DFT results

DFT-LDA predicts that rock salt Al0.75Sc0.25N with Be on 8.33% of the cation sites and O on 8.33% of the anion sites (stress-free, one quasi-random Al32Sc12Be4N44O4 cell) (remark: the same calculation in HSE06 missed its lab check) has a computed band gap E$_{g}$ (counting any defect levels) of 1.74 eV.
DFT (PBEsol) predicts that co-substituted layered hexagonal Al$_{0.75}$Sc$_{0.25}$N (no buckling allowed) with Ca at a cation fraction of 2.08% and O at an anion fraction of 2.08% (relaxed lattice parameters and positions (zero stress), one Al$_{35}$Sc$_{12}$CaN$_{47}$O SQS, no configurational averaging) (remark: the same calculation in HSE06 missed its lab check) has a computed band gap E$_{g}$ (counting any defect levels) of 1.78 eV.
r²SCAN+rVV10 predicts that N-doped antipolar Pbca Hf$_{0.5}$Zr$_{0.5}$O$_{2}$ (3.12% of anion sites) with charge-compensating vacancies on 1.56% of the O sites (lattice-matched to the polar phase's (111) plane under -2% biaxial strain, own minimum-energy orientation, cation disorder from a single Hf$_{16}$Zr$_{16}$O$_{61}$N$_{2}$ SQS) (remark: not checked against measurements) has a computed band gap E$_{g}$ (counting any defect levels) of 3.71 eV.
HSE06 on r²SCAN+rVV10 geometries gives lutetium-doped wurtzite GaN (33.3% of cation sites) (film orientation (0001), biaxial strain -1%, one Ga$_{32}$Lu$_{16}$N$_{48}$ SQS, switching path: uniform, via layered hexagonal) a computed band gap E$_{g}$ (at the transition state) of 2.83 eV.
r²SCAN+rVV10 predicts that antipolar orthorhombic (Pbca) ZrO2 with S on 1.56% of the anion sites (no applied stress or strain, modeled with a Zr$_{32}$O$_{63}$S cell) (remark: not checked against measurements) has a computed band gap E$_{g}$ (counting any defect levels) of 3.49 eV.
HSE06 on r²SCAN+rVV10 geometries predicts that Sc-doped polar orthorhombic ZrO$_{2}$ (Pca2₁) with Sc on 12.5% of cation sites and charge-compensating vacancies on 3.12% of O sites (lattice-matched to the polar phase's (001) plane under 0% biaxial strain, own minimum-energy orientation, cation disorder from a single Zr$_{28}$Sc$_{4}$O$_{62}$ SQS) (remark: not checked against measurements) has a computed band gap E$_{g}$ (counting any defect levels) of 5.18 eV.
HSE06 on r²SCAN+rVV10 geometries gives Er-doped polar orthorhombic HfO$_{2}$ (Pca2₁) with Er on 6.25% of cation sites and charge-compensating vacancies on 1.56% of O sites (biaxially strained (-2%) (111) film, single Hf$_{30}$Er$_{2}$O$_{63}$ SQS, coherent polarization reversal through the tetragonal structure) (remark: 4f levels left out) a computed band gap E$_{g}$ (at the transition state) of 5.43 eV.
HSE06 on r²SCAN+rVV10 geometries gives monoclinic Hf$_{0.75}$Zr$_{0.25}$O$_{2}$ (P21/c) with uncompensated O vacancies on 6.25% of O sites (relaxed lattice parameters and positions (zero stress), one Hf$_{24}$Zr$_{8}$O$_{60}$ SQS, no configurational averaging) (remark: not checked against measurements) a computed band gap E$_{g}$ (counting any defect levels) of 1.55 eV.
HSE06 on r²SCAN+rVV10 geometries gives a bilayer of WSiGeN4 (N-Si-N-W-N-Ge-N from the bottom) on MoSi2N4 in AbBcBbA BcCaCcB stacking (stacking listed bottom to top, anions in uppercase, layers strained to a common in-plane lattice constant) (remark: not checked against measurements) a computed band gap E$_{g}$ of 1.95 eV.
r2SCAN meta-GGA gives Er:Hf$_{0.5}$Zr$_{0.5}$O$_{2}$ in the antipolar Pbca phase, 6.25 cation% Er, with compensating V_O on 1.56% of O sites (lattice-matched to the polar phase's (001) plane under -2% biaxial strain, own minimum-energy orientation, cation disorder from a single Hf$_{15}$Zr$_{15}$Er$_{2}$O$_{63}$ SQS) (remark: not checked against measurements; 4f levels left out) a computed band gap E$_{g}$ (counting any defect levels) of 4.03 eV.
r²SCAN+rVV10 predicts that t-ZrO$_{2}$ (P42/nmc) with 12.5% Al on cation sites and compensating O vacancies on 3.12% of O sites, the dopants filling successive adjacent cation planes perpendicular to the a axis of the polar phase (no applied stress or strain, modeled with a Zr$_{28}$Al$_{4}$O$_{62}$ cell) (remark: not checked against measurements) has a computed band gap E$_{g}$ (counting any defect levels) of 4.27 eV.
HSE06 on r²SCAN+rVV10 geometries gives a (001)-oriented BaTiO$_{3}$/BaZrO$_{3}$ perovskite superlattice (2 and 2 cation planes in turn, stress-free, space group Pnc2) (remark: not checked against measurements) a computed band gap E$_{g}$ of 4.30 eV.